{"compound": "In(IO3)3", "space_group": "R-3", "method": "r2SCAN+rVV10", "EFG Vzz (In) [×10²¹ V/m²]": 1.89, "ηQ(In)": 0.00, "In quadrupolar coupling magnitude [MHz]": 35.2, "In NQR frequency ν_NQR (highest line) [MHz]": 5.87, "EFG Vzz (I) [×10²¹ V/m²]": -58.3, "ηQ(I)": 0.16}
{"compound": "trigonal YCu₃S₃", "space_group": "P-31m", "method": "r²SCAN", "EFG Vzz (Y) [×10²¹ V/m²]": 0.20, "ηQ(Y)": 0.00, "EFG Vzz (Cu) [×10²¹ V/m²]": 1.42, "ηQ(Cu)": 0.67, "Cu quadrupolar coupling magnitude [MHz]": 7.54, "Cu NQR frequency ν_NQR (highest line) [MHz]": 4.04}
{"compound": "monoclinic Ti₅Bi₂", "space_group": "C2/m", "method": "r²SCAN", "EFG Vzz (Bi) [×10²¹ V/m²]": -9.24, "ηQ(Bi)": 0.47, "Bi quadrupolar coupling magnitude [MHz]": 94.2, "Bi NQR frequency ν_NQR (highest line) [MHz]": 15.4}
{"compound": "MgAgAu2Zn", "space_group": "P21/m", "method": "r²SCAN", "EFG Vzz (Mg) [×10²¹ V/m²]": -0.36, "ηQ(Mg)": 0.63, "Mg quadrupolar coupling magnitude [MHz]": 1.74, "Mg NQR frequency ν_NQR (highest line) [MHz]": 0.488, "EFG Vzz (Ag) [×10²¹ V/m²]": 6.27, "ηQ(Ag)": 0.53}